compound; case; method; remark; result
bare α-Al2O3 (0001) substrate; "I atom (bonded to Al of the surface; one of 2 alike) of reacted SiH2I2 (split into SiH (on O), H (on Al) and 2 × I (on Al)), coverage 0.73 per nm²"; r2SCAN ΔSCF on r2SCAN+rVV10 geometries; "not checked against measurements; other products may be lower"; "I 3d5/2 BE shift (reference: I attached to Si in SiH2I2 vapor) -3.00 eV; initial-state term of ΔEB(I 3d5/2) relative to I attached to Si in SiH2I2 gas -2.29 eV; electronic relaxation part of the iodine 3d5/2 XPS shift, referenced to I attached to Si in SiH2I2 vapour -0.71 eV"
bare RuAl(110); I atom (bonded to 2 Ru and Al of the surface) of reacted TiI4 (split into I3Ti (on Al and Ru) and I (on Al and Ru)), coverage 1.00 per nm²; PBEsol ΔSCF on r2SCAN+rVV10 geometries; "not checked against measurements; other products may be lower"; core-level I 3d5/2 binding-energy shift (relative to I bonded to Ti in gaseous titanium tetraiodide, after adding the adsorbate-free surface's work function) -1.66 eV
clean Cu(111) surface; "I atom (bonded to Hf, and to 3 Cu of the surface; one of 2 alike) of intact adsorbed HfI4, coverage 1.14 per nm²"; r2SCAN ΔSCF on r2SCAN+rVV10 geometries; not checked against measurements; "ΔBE(I 3d5/2) vs. I bonded to Hf in HfI4(g) (adsorbate-free surface work function Φ added) -1.60 eV; I 3d5/2 BE shift, initial-state part (adsorbate-free surface WF added, reference: I bonded to Hf in gas-phase HfI4) 0.79 eV; final-state contribution to the I 3d5/2 core-level shift relative to I bonded to Hf in gas-phase HfI4, with the work function of the adsorbate-free surface added -2.39 eV"
β-Si3N4(0001) with 6.0 NH2 and 6.0 NH per nm²; "I atom (in H2ISi; bonded to Si) of the adsorbed product of the step N-H* + SiH2I2 → N-SiH2I* + HI, coverage 0.67 per nm²"; r2SCAN ΔSCF on r2SCAN+rVV10 geometries; "not checked against measurements; the product may have lower forms"; "I 3d5/2 BE shift (reference: I attached to Si in SiH2I2 vapor) -2.15 eV; initial-state term of ΔEB(I 3d5/2) relative to I attached to Si in SiH2I2 gas -1.20 eV; electronic relaxation part of the iodine 3d5/2 XPS shift, referenced to I attached to Si in SiH2I2 vapour -0.95 eV"
Ru(0001) surface with a 1/4 ML p(2×2) oxygen adlayer in hcp hollow sites; I atom (bonded to 3 Ru of the surface) of reacted HI (split into I (on Ru) and H (on Ru)), coverage 0.99 per nm²; PBEsol ΔSCF on r2SCAN+rVV10 geometries; "not checked against measurements; other products may be lower"; ΔBE(I 3d5/2) vs. I bonded to H in HI(g) (adsorbate-free surface work function Φ added) -2.46 eV
Ir(111)-(2×2) with 0.25 ML of O in fcc sites; I atom (bonded to Si, and to Ir of the surface) of intact adsorbed SiH2I2, coverage 0.98 per nm²; RPBE ΔSCF on r2SCAN+rVV10 geometries; "not checked against measurements; at best metastable, as a reacted form is lower"; ΔBE(I 3d5/2) vs. I bonded to Si in SiH2I2(g) (adsorbate-free surface work function Φ added) -1.63 eV
amorphous SiO2 with 4.1 OH per nm²; "I atom (in HfI2; bonded to Hf; one of 2 alike) of the adsorbed product of the step O-H* + O-HfI3* → (O)2HfI2* + HI (earlier: HfI4 binds at O-H and loses I as HI), coverage 0.69 per nm²"; PBEsol ΔSCF on r2SCAN+rVV10 geometries; "not checked against measurements; one small patch, and a learned potential made the glass; the surface is metastable, as it has a lower form; the product may have lower forms"; I 3d5/2 BE shift (reference: I attached to Hf in HfI4 vapor) -0.50 eV
adsorbate-free Si(100) with buckled Si-Si dimers in a p(2×2) arrangement; I atom (bonded to Si of the surface) of reacted HI (split into I (on Si) and H (on Si)), coverage 0.85 per nm²; HSE06 ΔSCF on r2SCAN+rVV10 geometries; "not checked against measurements; other products may be lower"; I 3d5/2 BE shift (reference: I attached to H in HI vapor) -3.04 eV